[DFT-r2SCAN] Sc6Se5S (space group C2/m, monoclinic): bulk modulus K = 84 GPa
[DFT-r2SCAN] Zr3Fe8Al (space group R3m, rhombohedral): average energy of a set of vacancies = 2.47 eV
[DFT-HSE06] AgHg2GaSe4 (space group I-42m): calculated smallest direct gap = 0.56 eV, calculated band gap with SOC = 0.47 eV
[DFT-r2SCAN] Y3Ge5 (space group Fdd2), dilute Sb solute: antimony heat of solution = 0.17 eV, heat of solution of antimony at its solubility limit = 0.91 eV, misfit volume of Sb = 9.2 Å³
[DFT-r2SCAN] Li32Ta31WO64 (space group Cm): theoretical density = 9.63 g/cm^3, ΔE vs. competing phases = 26 meV atom⁻¹, cohesion energy = 6.36 eV per atom
[DFT-r2SCAN] Y3PdSn3 (space group C2/m, monoclinic): shear modulus μ = 41 GPa, modulus of elasticity = 104 GPa
[r²SCAN with the RPA's correction] Zr3TaN2 (space group Cmcm), neutral N vacancy: N vacancy formation energy with RPA correction = 3.44 eV
[DFT-r2SCAN] Zr2TiSiO8 (space group P2, monoclinic): average volume per atom = 10.6 Å3/atom